First-principles data

When Li9SbAs2 (space group Immm) is calculated with evGW@r2SCAN, the calculated E_g is 1.81 eV.

When the (101) surface of RhCoP (space group P4/nmm) (9.0 Å film) is calculated with DFT (PBEsol), the DOS within ~0.2 eV of E_F is 0.976 states/eV per atom, the spin polarisation of the electronic states near the Fermi level is -12.19 % and the maximum site-projected spin moment is 0.761 μB.

When Ca2LaN2 (space group R-3m, no. 166) is calculated with DFT (PBEsol), the formation enthalpy is -1.03 eV/atom.

We ran optB88-vdW on a (010) film of VRh5 (about 11 Å thick) and found that its DOS within ~0.2 eV of E_F is 1.002 states/eV per atom.